We ran DFT (PBEsol) on EuCuCoP2 (space group I-4m2) and found that its calculated density is 7.756 g/cm3, its average distance from each atom to its closest neighbor is 2.422 Å, its lattice parameter along the a axis is 3.867 Å, its lattice parameter c is 9.633 Å and its average nearest-neighbor distance at the 4-coordinate Cu site is 2.282 Å.

We ran r2SCAN meta-GGA on Ir2Al3 (space group I4/mmm) and found that its calculated density is 11.13 g/cm3, its average distance from each atom to its closest neighbor is 2.580 Å, its lattice parameter along the a axis is 3.159 Å, its lattice parameter c is 13.92 Å and its average nearest-neighbor distance at the 14-coordinate Ir site is 2.808 Å.

When SrHg2Mg2 (space group I4/mmm) is calculated with r2SCAN meta-GGA, the calculated density is 6.780 g/cm3, the average distance from each atom to its closest neighbor is 2.996 Å, the lattice parameter along the a axis is 4.535 Å, the lattice parameter c is 12.80 Å and the average nearest-neighbor distance at the 4-coordinate Mg site is 2.865 Å.

When TlCdPCl6 (space group P312) is calculated with r2SCAN meta-GGA, the calculated density is 3.527 g/cm3, the average distance from each atom to its closest neighbor is 2.542 Å, the lattice parameter along the a axis is 6.573 Å, the lattice parameter c is 7.052 Å and the average nearest-neighbor distance at the 6-coordinate P site is 2.436 Å.